crystal  case  theory  remark  E_ads of the molecule (negative = bound) [eV]
a-SiO2 (4.1 OH/nm²)  MoO2Cl2 adsorbed on a full inhibitor layer of butanoic acid (bound by nPrCOOH + OH* → C4H7O2* + H2O; 3.4 per nm²), 1.45 nm² cell  HSE06-D3(BJ)//r2SCAN+rVV10  not checked against measurements; one patch of a glass that a learned potential made; the slab has a lower form  -0.86